formula & space group & system & functional & remark & energy of substitution [eV] \\
\hline
MgRh2Zn3Si2 & P3m1 & Ge substituting for Si (site 1 of 2), 1 in 8 & DFT (PBEsol) & - & 0.47 \\
TaFeRhZn & F4̄3m & substitutional W on the Ta site, substituted fraction x = 1/8 & DFT (PBEsol) & - & 1.27 \\
In₆Se₃S₅ & R3m & substitutional Al on the In site (next to 4 S), substituted fraction x = 1/12 & DFT (PBEsol) & - & -0.79 \\
V₅S₈ & C2/m & substitutional Lu on the vanadium site (site 3 of 3), substituted fraction x = 1/10 & BEEF-vdW & doubtful: it includes the strain energy of another functional's geometry & -1.44 \\
ScZn₂ & P6₃/mmc & substitutional In on the Zn site (6-fold site), substituted fraction x = 1/24 & DFT (PBEsol) & - & 0.10 \\
BeCdSe2 & Pmn21 & Au substituting for Be, 1 in 8 & DFT (PBEsol) & - & 2.37 \\
Ga₆TeSe₂S₃ & P3m1 & substitutional Hg on the Ga site (site 3 of 6), substituted fraction x = 1/18 & DFT-LDA & doubtful: it includes the strain energy of another functional's geometry & 1.18 \\
ScPdP & P31m & Au substituting for Pd, 1 in 9 & HSE06 hybrid DFT & doubtful: it includes the strain energy of another functional's geometry & 1.61 \\
Y₄C₂Te & P2₁/m & substitutional I on the Te site, substituted fraction x = 1/4 & HSE06 hybrid DFT & - & 1.29 \\
MgCrFe₂B₄ & Pmmm & substitutional N on the B site (3-fold site), substituted fraction x = 1/16 & MS1 & doubtful: it includes the strain energy of another functional's geometry & 3.73 \\
Sr₂Pt₃AgGe₄ & C222 & substitutional Si on the Ge site (site 3 of 3), substituted fraction x = 1/12 & DFT (PBEsol) & - & -0.24 \\
WZn₆ & Fm3̄m & substitutional Mo on the W site, substituted fraction x = 1/4 & DFT (PBEsol) & - & -0.46 \\
Ti₄Cu₂O & Fd3̄m & substitutional In on the Cu site, substituted fraction x = 1/8 & r2SCAN meta-GGA & - & 0.87 \\
Ba₂SrPd₄Bi₃ & C222 & substitutional Cd on the Bi site (5-fold site), substituted fraction x = 1/9 & rev-vdW-DF2 & doubtful: it includes the strain energy of another functional's geometry & 0.48 \\
Ba₂AuAg₃Sn₄ & C222 & substitutional Cs on the Ba site, substituted fraction x = 1/6 & DFT (PBEsol) & - & 2.06 \\
GaP & - & substitutional Br on the P site, substituted fraction x = 1/16 & DFT-LDA & doubtful: it includes the strain energy of another functional's geometry & 1.92 \\
HfZr₂Ti₃N₆ & P2/m & substitutional B on the N site (next to 4 Ti and 2 Zr), substituted fraction x = 1/12 & SG4 & doubtful: it includes the strain energy of another functional's geometry & 2.22 \\
wolframite-type MgWO₄ & P2/c & substitutional Rh on the W site, substituted fraction x = 1/8 & r2SCAN meta-GGA & doubtful: two programs disagree under PBEsol & 8.34 \\
ZnAl3 & C2/m & Cd substituting for Zn, 1 in 9 & DFT (PBEsol) & - & 0.32 \\
WAl5 & P6322 & Cu substituting for W, 1 in 6 & r2SCAN+rVV10 & - & 1.99 \\
sulphotsumoite (Bi₃Te₂S) & - & substitutional Br on the Te site (6-fold site), substituted fraction x = 1/12 & HSE06+D3(BJ) & doubtful: it includes the strain energy of another functional's geometry & -0.20 \\
Ta₂VSi₂ & P4/mbm & substitutional Cr on the vanadium site, substituted fraction x = 1/6 & DFT (PBEsol) & doubtful & 0.66 \\
Zr₇As₄ & P1̄ & substitutional P on the As site (site 4 of 4), substituted fraction x = 1/16 & r2SCAN meta-GGA & - & -0.37 \\
VTa₄NbC₆ & P3m1 & substitutional Mn on the vanadium site, substituted fraction x = 1/4 & DFT-LDA & doubtful: it includes the strain energy of another functional's geometry & 2.24 \\
BeAs2 & C2/c & Pb substituting for As (site 2 of 5), 1 in 16 & mBEEF & - & 1.65 \\
Cu₂Ga₂SeTe₃ & C2 & substitutional Pb on the Ga site, substituted fraction x = 1/8 & DFT (PBEsol) & - & 1.14 \\
Nb₃MnSe₆ & P6₃22 & substitutional Sb on the Nb site (site 2 of 2), substituted fraction x = 1/12 & r2SCAN meta-GGA & - & 4.40 \\
RbTe & P6̄2m & substitutional Bi on the Te site (site 2 of 2), substituted fraction x = 1/18 & DFT (PBEsol) & - & 1.36 \\
PtPd₃P & C2/m & substitutional Zn on the Pt site, substituted fraction x = 1/6 & DFT (PBEsol) & - & -0.19 \\
L12 PtNi₃ & - & substitutional Ta on the Ni site, substituted fraction x = 1/24 & SevenNet-l3i5 (machine-learned potential) & - & -1.79 \\
Ba₂NiOsO₆ & Fm3̄m & substitutional La on the Ba site, substituted fraction x = 1/8 & MS1 & doubtful: it includes the strain energy of another functional's geometry & -2.00 \\
TaVW₄Mo₂ & P4̄m2 & substitutional Nb on the Ta site, substituted fraction x = 1/4 & AM05 & doubtful: it includes the strain energy of another functional's geometry & 0.13 \\